DFT results

Task: estimate the r2SCAN meta-GGA result for tetragonal Pb3SnHf2O9 [No. 123] (at 1.5 GPa) (remark: doubtful: two programs disagree under PBEsol).
Answer: harmonic mean of the directional hole effective masses 1.684 m0

Experiment gives unstrained SnSe (orthorhombic, distorted NaCl, Pnma) a hole mass of 0.15 m_e.
Q: What does SG4 give for α-SnSe [Pnma] (+2.25% shear strain between [100] and [001])?
A: The harmonic mean of the directional hole effective masses is 0.280 m0.

Q: What does vdW-DF give for rhombohedral ZnAl4As4Te [No. 160]?
A: The harmonic mean of the directional hole effective masses is 0.324 m0.

Q: What does BEEF-vdW give for rhombohedral Mg2Pb5S5Se2 [No. 160]?
A: The harmonic mean of the directional hole effective masses is 0.200 m0.